r2SCAN run on Ti2NiOs in Fm-3m finished: max. atomic moment = 0.69 Bohr magnetons, μ_0M_s = 0.00 T, absolute value of the spin polarization at EF = 0.0 %, FM stabilisation energy against the most favourable competing order = -49 meV per magnetic atom
r2SCAN+U run on Sr₅Mn₅O₁₃ in P4/m finished: decomposition energy ΔEd (compound minus competing phases) = 6 meV per atom
r2SCAN run on Ce₃Ga₂B₁₂ in I4₁/amd finished: ΔEf = -0.6 eV atom⁻¹
HSE06 run on KScO₂ in R3̄m finished: magnetic moment per atom = 0.0 μB/atom